## Ba2BiNbO6 (barium bismuth niobium oxide) (C2/m)
DFT-r2SCAN results
electronic permittivity by r2SCAN: 5.47

## orthorhombic perovskite praseodymium orthogallate
DFT-r2SCAN results
electronic permittivity by r2SCAN: 4.52

## Cs2ZnSnTe4 (cesium zinc tin telluride) (I-42m)
DFT-r2SCAN results
electronic permittivity by r2SCAN: 6.28

## KSnO2 (potassium tin oxide) (P-1)
DFT-r2SCAN results
electronic permittivity by r2SCAN: 3.65